Formula & Symmetry & System & Functional & Remark & Effective mass of electrons [m_e] \\
\hline
carbon tetrachloride & I$\bar{4}$2m & - & HSE06+D3 & - & 1.92 \\
Li$_{2}$CdSiS$_{2}$Te$_{2}$ & C2 & - & DFT (r2SCAN) & - & 0.23 \\
C$_{6}$N$_{6}$O$_{3}$ & P2$_{1}$ & +2.25% isotropic strain within the (001) plane & rVV10 & doubtful: the cell isn't fully relaxed & 2.63 \\
InScN2 & P3m1 & - & r2SCAN+rVV10 & - & 0.17 \\
LiNbO3-type ZnSnO3 & R3c & +1.5% biaxial strain in the (11-20) plane, other dimensions held & BEEF-vdW & - & 0.16 \\
carbon dioxide & P4$_{2}$/mnm & under 1 GPa & r2SCAN+D3(BJ) & - & 0.72 \\
Al$_{6}$Sb$_{5}$As & Cm & - & DFT (r2SCAN) & doubtful & 0.34 \\
KLiWO4 & I-4 & - & DFT (r2SCAN) & - & 0.92 \\